Computed values

formula & symmetry & system & functional & electronic DOS in a window of about ±0.4 eV centered on the Fermi energy [states/eV per atom] \\
\hline
NaBa$_3$Ta$_2$O$_9$ & P$\bar{3}$m1, trigonal & neutral Na-on-Ba antisite ($\mathrm{Na_{Ba}}$) (site 1 of 2), 30-atom cell & r²SCAN & 0.683 \\
ZrIrPtZn & I$\bar{4}$m2, tetragonal & Nb incorporated on the Zr sublattice ($\mathrm{Nb_{Zr}}$), 1 in 8 & HSE06 & 0.255 \\
WRhPtNi & I$\bar{4}$m2, tetragonal & - & r²SCAN & 0.687 \\
TiW$_2$Mo$_4$Al & R$\bar{3}$m, rhombohedral & - & GGA-PBEsol & 0.782 \\